First-principles data

Crystal  Symmetry  Method  Result
HgNaRb₂F₆  I4/m, No. 87  r²SCAN  μ_0M_s 0.069 T
ZnCoZrSc  F4̄3m, No. 216  r²SCAN  μ_0M_s 0.099 T; spin polarization at E_F 4 %
FeBa₃O₅  Fmmm, No. 69  r2SCAN+U  μ_0M_s 0.30 T; spin polarization at E_F 100 %
Ba₂RbTeO₆  P2₁/c, No. 14  r²SCAN  μ_0M_s 0.066 T; spin polarization at E_F -100 %
NbZr₄C₄  I4/m, No. 87  r²SCAN  μ_0M_s 0.027 T; spin polarization at E_F 5 %
Co₂VTi₃  P4/mmm, No. 123  r²SCAN  μ_0M_s 0.068 T; spin polarization at E_F -55 %
TiPuAgS₄  Imma, No. 74  r²SCAN  μ_0M_s 0.37 T; spin polarization at E_F 96 %
GaPt₆Cr  P4/mmm, No. 123  r²SCAN  μ_0M_s 0.30 T; spin polarization at E_F 44 %
Ag₂IrBa₈  C2/m, No. 12  r2SCAN+rVV10  μ_0M_s 0.018 T; spin polarization at E_F 1 %
FeCoPt  P63/mmc  r²SCAN  μ_0M_s 1.56 T; spin polarization at E_F 3 %
FePd3Pt2  Cmmm  r²SCAN  μ_0M_s 0.66 T; spin polarization at E_F -31 %
HgPuS₂O₈  C2/m, No. 12  r2SCAN+rVV10  μ_0M_s 0.23 T; spin polarization at E_F 100 %
Mn₇B₃  P6₃mc, No. 186  r²SCAN  μ_0M_s 0.81 T; spin polarization at E_F -17 %
GaZnSr₄  P4/mmm, No. 123  r2SCAN+rVV10  μ_0M_s 0.029 T; spin polarization at E_F 5 %
Co₂Fe₆Mn  C2/m, No. 12  r²SCAN  μ_0M_s 2.53 T; spin polarization at E_F -58 %
V2FeNi5  Pbam  r²SCAN  μ_0M_s 0.034 T; spin polarization at E_F 92 %
EuK₃Si₂O₇  P6₃/mmc, No. 194  r²SCAN  μ_0M_s 0.33 T
Yb₂GeSe₄  P2₁/m, No. 11  r2SCAN+rVV10  μ_0M_s 0.004 T; spin polarization at E_F -33 %
Y12Ni6Ag  Im-3  r²SCAN  μ_0M_s 0.090 T; spin polarization at E_F -19 %
Co₅MnTi₂B₂  P4/mbm, No. 127  r²SCAN  μ_0M_s 0.60 T; spin polarization at E_F 56 %
ZnNi₆Fe  P4/mmm, No. 123  r²SCAN  μ_0M_s 0.87 T; spin polarization at E_F -32 %
Al₃Fe₆Mn  P2₁/m, No. 11  r²SCAN  μ_0M_s 1.65 T; spin polarization at E_F -21 %
Sr2MnCrO6  P4/mmm  r2SCAN+U  μ_0M_s 0.11 T; spin polarization at E_F -100 %
PdFeSr₂O₆  R3̄, No. 148  r2SCAN+U  μ_0M_s 0.097 T; spin polarization at E_F -83 %